Within r2SCAN meta-GGA, Mn₂ReTa₄W in Pmm2 is found to have a mean distance from Re to its 14 nearest neighbours of 2.915 Å.